- Ti₂NbIn (space group P4/mmm): r2SCAN+SOC density of states within about 0.2 eV of the Fermi level 0.951 states/eV per atom, mean Fermi velocity 3.397 10⁵ m/s